Compound, Space group, Case, Theory, Remark, E_abs for hole photoemission to the valence band from q = +1 (vertical) [eV]
m-hafnium oxide, -, "In_Hf-Hᵢ, net spin moment: 1 μB for charge +1, 0 μB for charge 0", HISS, the host also self-traps holes; such values missed their lab check, 2.50
monoclinic zirconia, "P2₁/c, No. 14", "point defect Ni_Zr, net spin moment: 1 μB for charge +1, 2 μB for charge 0", HISS, the same atoms are lower as another defect; a lower electronic state was found; the host also self-traps holes; such values missed their lab check, 2.22